DFT results

According to LAK, Fe₂CoNi [Pmmm, #47] (+1% [010] uniaxial strain, lateral dimensions fixed) has a density of states within about 0.2 eV of the Fermi level of 0.792 states/eV per atom, a mean Fermi velocity of 3.486 10⁵ m/s, a spin polarisation near the Fermi level of -68.79 % and a largest spin moment on one atom of 2.905 μB.
At the GGA-PBE level, NbRu₃O₈ [Cmmm, #65] (under uniaxial strain of -3% in the [100] direction) shows a lattice constant a of 6.482 Å, a lattice constant b of 6.682 Å, a lattice constant c of 6.048 Å, a density of 6.644 g/cm³, a mean distance to the nearest neighbour of 1.968 Å and a shortest distance from Ru to its first shell of neighbours of 1.900 Å.
As measured, NaO (hexagonal, P-62m) has a density of 2.6 g/cm³. According to GGA-PBE, NaO [Immm] has a lattice constant a of 3.623 Å, a lattice constant b of 4.904 Å, a lattice constant c of 6.144 Å, a density of 2.373 g/cm³, a mean distance to the nearest neighbour of 1.957 Å and a shortest distance from O to its first shell of neighbours of 1.542 Å.
According to HSE06@PBE, a sheet of GaTe (+6% uniaxial strain in its plane, at right angles to a shortest lattice vector, other dimensions held) has a calculated smallest direct gap of 1.669 eV.
According to HSE06, TiSiC₂ [P3m1, #156] (+3% biaxial strain in (0001), no Poisson relaxation) has a calculated smallest direct gap of 2.271 eV.
At the Tersoff (force field) level, SiGe [I-4m2, #119] (-1.6% isotropic strain within the (001) plane) shows a volume of 20.9 Å³/atom.
At the GGA-PBEsol level, WMoN₂ [P6₃/mmc, #194] (+3% isotropic strain within the (0001) plane) shows a volume of 10.3 Å³/atom.
According to GGA-PBEsol, AgInFe₂Te₄ [I-42m, #121] (+1.5% isotropic strain within the (001) plane) has a lattice constant a of 6.232 Å, a lattice constant c of 11.95 Å, a density of 6.045 g/cm³, a mean distance to the nearest neighbour of 2.609 Å, a shortest distance from Fe to its first shell of neighbours of 2.550 Å and a longest distance from Fe to its first shell of neighbours of 2.550 Å.